DFT results

| formula | case | method | remark | ¹¹⁵In nuclear quadrupole coupling constant (C_Q) [MHz] |
|---|---|---|---|---|
| amorphous InGaZnO4 with a low mass density of 5.24 g cm⁻³ | In atom (bonded to 6 O; 2.82 Å from the defect) at interstitial H (charge -1; as a hydroxyl; nearest metals In at 2.5 Å, In at 2.7 Å, Zn at 2.8 Å, In at 2.8 Å and In at 3.1 Å) | HSE06 on r2SCAN geometries | such values missed their lab check, which had only other elements; a learned potential made the glass; metals trap two of the electrons, and in HSE06 such forms are almost never as stable as charge +1; includes a lasting rearrangement of the glass | -230 |